crystal; space group; system; functional; remark; result
GaAlNAs; Pmn21, No. 31; -; SCAN; -; density of states within about 0.4 eV of the Fermi energy 0.041 states/eV per atom
Nb3N; Pnma, No. 62; zirconium dopant on a niobium site (14-fold site), sublattice concentration 1/24; PET-OMAD-S (machine-learned potential); -; substitutional energy -0.42 eV
V2CoPd; P4/mmm; Ag substituting for Pd, 1 in 8; DFT-PBEsol; -; substitutional energy 1.22 eV
Zn2OSe; I-42d, No. 122; arsenic dopant on a selenium site, sublattice concentration 1/8; PET-OMat-S+D3(BJ) (machine-learned potential); -; substitutional energy 1.91 eV
Nb2Cu; -; thin (001)-oriented layer, about 9 Å thick, with vanadium in place of the outermost niobium; DFT-PBEsol; -; "density of states within about 0.2 eV of the Fermi energy 1.335 states/eV per atom; spin polarisation in the vicinity of the Fermi level 16.65 %; maximum local spin moment 1.381 μB"
Zr2Ta2WC5; C2/m, No. 12; hafnium dopant on a zirconium site, sublattice concentration 1/6; r2SCAN+D3(BJ); -; density of states within about 0.4 eV of the Fermi energy 0.259 states/eV per atom
Cd3Zn2TeSe4; Cm; -; DFT-r2SCAN; -; V/N 27.3 A^3/atom
B1 ScS; -; gallium dopant on a scandium site, sublattice concentration 1/16; DFT (LDA); -; density of states within about 0.4 eV of the Fermi energy 0.498 states/eV per atom
Al2Si2O7(010) surface; C2/m, No. 12; 12.2 Å thick film; WC; -; computed minimum direct band gap 4.795 eV
Mg3HfNi4; P4/mmm, No. 123; -; DFT-r2SCAN; -; "lattice constant a 3.112 Å; cell parameter along the c axis 11.94 Å; crystal density 6.984 g/cm3; ⟨dNN⟩ 2.640 Å; closest atom–atom distance 2.634 Å"
AgIBr2(100) surface; C2/m, No. 12; 14.7 Å thick film; r2SCAN+D4; -; surface energy γ 0.18 J/m²
ordered Ba1.5Sr0.5HfSe4; Pm, No. 6; -; DFT-r2SCAN; doubtful; orientationally averaged effective hole mass (harmonic average) 1.353 mₑ